Q: What does r2SCAN ΔSCF on r2SCAN+rVV10 geometries give for an Al atom (in C2H6Al; bonded to 2 C, and to 2 O of the surface) of reacted AlMe3 (split into C2H7AlO (with OH from the slab, on O) and CH3 (on Si)) on Si(100)-(2×1), with one OH and one H on each dimer, and every OH on the same side of the row (coverage 0.85 per nm²) (remark: not checked against measurements; other products may be lower)?
A: The core-level Al 2p3/2 binding-energy shift (relative to Al bonded to 3 C in gaseous AlMe3) is -1.74 eV, the initial-state part of the Al 2p3/2 shift (relative to Al bonded to 3 C in gaseous AlMe3) is -0.29 eV and the final-state (screening) part of the Al 2p3/2 shift (relative to Al bonded to 3 C in gaseous AlMe3) is -1.45 eV.

Task: estimate the r2SCAN+rVV10//rev-vdW-DF2 result for AlBrI(ads) → AlBr(ads) + I(ads) on Al-terminated γ-TiAl(110) (remark: the same calculation in rev-vdW-DF2 missed its lab check; the slab's lower magnetic state isn't used).
Answer: activation barrier from the adsorbed reactant 0.25 eV

Task: estimate the HSE06 on r2SCAN geometries result for interstitial H (charge 0; as H on metal; nearest metals Zn at 1.7 Å, Zn at 1.7 Å, Ga at 2.8 Å, Zn at 2.8 Å and Zn at 3.1 Å) in amorphous mixed oxide of indium, gallium and zinc in the atomic proportions 1:3:6 (remark: not checked against measurements; a learned potential made the glass; the structure isn't a minimum in HSE06; this form is never the stable one in HSE06).
Answer: standard deviation of the whole ESR pattern from In, Ga and H hyperfine splittings 14.4 mT, standard deviation of the whole ESR pattern from In, Ga and H hyperfine splittings (without the nucleus that adds most) 1.6 mT and participation ratio of the spin (as a share of a cell of about 150 atoms) 0.050

Task: estimate the B2GP-PLYP-D3(BJ)//ωB97X-D3(BJ) result for gaseous WI (name: tungsten monoiodide) (remark: not checked against measurements; includes a large, rough spin-orbit shift).
Answer: vertical ionization energy 7.56 eV and adiabatic ionization energy 7.50 eV

Q: What does HSE06-D3//r2SCAN+rVV10 give for CF4 adsorbed on bare amorphous InGaZnO4 (coverage 0.86 per nm², intact) (remark: not checked against measurements; one small patch, and a learned potential made the glass)?
A: The adsorption energy (negative if bound) is -0.31 eV.

Q: What does r2SCAN+rVV10 give for the reaction [C5H9O2]* + Hf(NMe2)4 → NMe2* + [C5H9O2]Hf(NMe2)3* (Hf(NMe2)4 = tetrakis(dimethylamido)hafnium) at a full inhibitor layer of pivalic acid (bound by tBuCOOH → C5H9O2* + ½ H2; 3.4 per nm²), less one molecule per cell, on bare Cu(111) (1.48 nm² cell) (remark: not checked against measurements; a product has no bond to the surface, and might desorb)?
A: The reaction energy (from the separated reactants to the adsorbed products) is -1.57 eV.

Q: What does LAK on r2SCAN geometries give for P-doped 4H-SiC (P6₃mc, 1.3×10²¹ cm⁻³, 2.78% of C sites substituted) (periodic array of neutral dopants, site beside 4 Si (hexagonal), at the undoped r2SCAN lattice, site symmetry 3m, no spin-orbit coupling) (remark: not checked against measurements; another form is close in energy, and other methods may prefer it)?
A: The dopant scattering potential for electrons (rms matrix element times cell volume, between states 0.79 Å⁻¹ apart and 0.40 eV from the band edge) is 56 eV Å³.

Q: What does RPBE give for the Σ7 (0001) twist grain boundary in hcp Zr (remark: not checked against measurements)?
A: The work of separation is 2.70 J/m².

Q: What does HSE06 on r2SCAN geometries give for an O atom (bonded to 2 In and 1 Ga; 3.24 Å from the defect) at an O vacancy (charge 0; the missing O was bonded to 2 In and 1 Ga; nearest metals In at 1.6 Å, In at 1.8 Å, In at 2.7 Å, Ga at 2.8 Å and Ga at 3.4 Å) in amorphous mixed oxide of indium, gallium and zinc in the atomic proportions 2:1:1 (remark: such values missed their lab check; a learned potential made the glass)?
A: The quadrupole coupling C_Q of ¹⁷O is 5.96 MHz.

Q: What does transition-state theory on r2SCAN on r2SCAN+rVV10 geometries give for one CO2 molecule in a-SiO2 with OH:Si = 1:6 (Si36O75H6 cell) (remark: not checked against measurements; the glass is a bond-switching model; uncertain by an order of magnitude or more; a real film may be far more permeable; in some cells a lower path may be missing)?
A: The log10 of the permeability in mol/(m s Pa) (dilute gas, 200 °C, median over 5 cells) is -24.6 and the log10 of the permeability in mol/(m s Pa) (dilute gas, 400 °C, median over 5 cells) is -21.8.

Task: estimate the r2SCAN-D4/SMD//B3LYP-D4 with no outer waters result for the aqueous conversion of [Zn(C4H4O5)(H2O)5] (octahedral, singlet, ligand bound by 1 carboxyl O, protonated at alcohol O) to [Zn(C4H4O5)(H2O)3] (octahedral, singlet, ligand bound by 1 alcohol OH and 2 carboxyl O, protonated at coordinated alcohol O) (balanced by liquid water; ligand, in any protonation state: L-malate) (remark: not checked against measurements).
Answer: standard Gibbs energy change at 25 °C -0.4 kJ/mol

Q: What does ωB97M(2)//PBE0-D3(BJ) give for the gas-phase reaction RuF4 → RuF3 + F (remark: not checked against measurements)?
A: The reaction enthalpy at 298 K is 336.3 kJ/mol.

Q: What does transition-state theory on PBE0-D3(BJ) give for the gas-phase reaction TeF2 + H2O → TeF(OH) + HF (remark: not checked against measurements; the barrier from the reactants' complex may be much higher)?
A: The log10 of the rate per molecule in s⁻¹ under 100 Pa of the co-reactant (200 °C) is 1.1, the log10 of the rate per molecule in s⁻¹ under 100 Pa of the co-reactant (300 °C) is 1.3 and the log10 of the rate per molecule in s⁻¹ under 100 Pa of the co-reactant (400 °C) is 1.5.

Task: estimate the scalar-relativistic r2SCAN result for an isolated pair of neutral Cl and Hf atoms (lowest electronic state found).
Answer: energy of the next electron configuration found above the lowest (0.35 Å apart) 0.07 eV, energy of the next electron configuration found above the lowest (0.9 Å apart) 0.58 eV, energy of the next electron configuration found above the lowest (1 Å apart) 0.68 eV, energy of the next electron configuration found above the lowest (1.1 Å apart) 0.61 eV, energy of the next electron configuration found above the lowest (1.2 Å apart) 0.13 eV and energy of the next electron configuration found above the lowest (1.3 Å apart) 0.47 eV

Task: estimate the ωB97M-V//ωB97X-D3(BJ) result for gaseous SnHBr2 (name: dibromohydridotin).
Answer: Sn 5p share of the orbital emptied by vertical ionization 37 %, Br 4p share of the orbital emptied by vertical ionization 30 %, Sn 5s share of the orbital emptied by vertical ionization 20 %, H 1s share of the orbital emptied by vertical ionization 9 % and root-mean-square radius of the orbital emptied by vertical ionization 2.1 Å

Q: What does ωB97M-V/SMD//B3LYP-D4 give for the Si-N cleavage reaction in the SiN_x wet etch by aqueous H3PO4 (model cluster SiF3-NHSiH3) (3 further explicit waters, etchant at 1 mol/L, associative path) (remark: this method missed its lab check)?
A: The electronic energy of the third intermediate relative to the separated reactants (adduct) is -118.0 kJ/mol, the electronic energy of the fourth transition state relative to the separated reactants (Si-N breaks and 3 H transfers) is -48.3 kJ/mol and the electronic energy of the product complex relative to the separated reactants is -116.5 kJ/mol.

Q: What does transition-state theory on rev-vdW-DF2//r2SCAN+rVV10 give for the reaction [C7H5O]* + Ru(EtCp)2 → EtCp* + [C7H5O]Ru(EtCp)* (Ru(EtCp)2 = bis(ethylcyclopentadienyl)ruthenium) at a full inhibitor layer of benzaldehyde (bound by benzaldehyde → C7H5O* + ½ H2; 2.5 per nm²), less one molecule per cell, on bare (0001) face of ruthenium (1.57 nm² cell, gas at 10 Pa) (remark: not checked against measurements; with estimated vibrations)?
A: The log10 of the rate constant of the reaction from the adsorbed state in s⁻¹ (250 °C) is -12.5.

Q: What does binary-encounter-Bethe (BEB) theory on Hartree-Fock orbitals with an ωB97M-V threshold give for gaseous dioxane (name: 1,4-dioxane)?
A: The peak total electron-impact ionization cross section is 12.4 Å².

Task: estimate the scalar-relativistic r2SCAN result for a neutral F atom interacting with a neutral Pb atom in vacuum (lowest electronic state found).
Answer: energy of the next electron configuration found above the lowest (0.25 Å apart) 0.59 eV, energy of the next electron configuration found above the lowest (0.3 Å apart) 0.39 eV, energy of the next electron configuration found above the lowest (0.35 Å apart) 0.87 eV, energy of the next electron configuration found above the lowest (0.6 Å apart) 0.07 eV, energy of the next electron configuration found above the lowest (0.7 Å apart) 0.56 eV and energy of the next electron configuration found above the lowest (0.8 Å apart) 0.68 eV

Task: estimate the r2SCAN+rVV10 on rescaled r2SCAN geometries result for H trapped at a vacancy of Al in Mo3Al (Pm-3n) (H next to 3 Mo, including the vacancy's formation, H taken from H2 gas, removed Al referred to the pure element) (remark: not checked against measurements).
Answer: solution energy (without zero-point energy) 3.38 eV and solution energy (with zero-point energy from r2SCAN) 3.41 eV

Task: estimate the DFT (PBEsol) result for Hf0.5Zr0.5O2 in the tetragonal P42/nmc structure with Yb replacing 18.8% of the cations, charge-balanced by vacancies on 4.69% of the O sites (stress-free, one quasi-random Hf13Zr13Yb6O61 cell) (remark: not checked against measurements; nearer to cubic than to tetragonal; 4f levels left out).
Answer: theoretical band gap (counting any defect levels) 3.9 eV

Q: What does ωB97X-D3(BJ) give for gaseous TiCl(OMe)2⁻ (triplet, anion of: chlorodimethoxotitanium) (remark: a ground state's spin is unsure)?
A: The zero-point energy is 2.226 eV.

Task: estimate the DLPNO-CCSD(T)/CBS//B3LYP-D4 plus ωB97M-V/SMD solvation result for the splitting of the silicon–hydrogen bond of SiH(SiH3)2–H (a cluster mimicking silicon) by the F⁻ anion in water (4 further explicit waters, etchant at 1 mol/L, associative path) (remark: this method missed its lab check; the change with temperature is unreliable).
Answer: log10 of the Eyring rate per bond in s⁻¹ (80 °C, 1 mol/L of etchant) -6.8

Q: What does DFT (r2SCAN) give for the P_Si-V_C complex in 4H-SiC (P6_3mc, no. 186) (in its lowest form at each charge) (remark: its two charges lie on unlike sites or axes; not checked against measurements)?
A: The transition level above valence band (+1/0) is 1.73 eV, the pressure coefficient of the transition level's height above the valence band (+1/0) is -2 meV/GPa and the pressure coefficient of the transition level's depth below the conduction band (+1/0) is 4 meV/GPa.